Computed values

N12 run on LiCd2InTe4 (#121) finished: me* = 0.12 m_0
SOGGA11 run on Ta3CN2 (#8) finished: E_f = -1.00 eV atom⁻¹
PET-OMat-S (machine-learned potential) run on Ti2CuSn (#123) finished: atomic volume = 16.7 Å^3/atom
GGA-PBEsol run on Cs2Li2PtO4 (#12) (remark: doubtful) finished: static dielectric constant = 13.9